DFT results

r²SCAN+rVV10 predicts that the reaction Ru(tmm)(CO)3 → C7H5O3Ru* + H* (by C-H scission; Ru(tmm)(CO)3 = tricarbonyl(trimethylenemethane)ruthenium) at a full inhibitor layer of benzaldehyde (bound by benzaldehyde → C7H5O* + ½ H2; 2.5 per nm²), less one molecule per cell, on clean Ru(0001) surface (in-plane cell area 1.57 nm²) has a net Bader charge of the reacting C atom at the TS of -0.38 e and a net Bader charge of the reacting H atom at the TS of -0.04 e.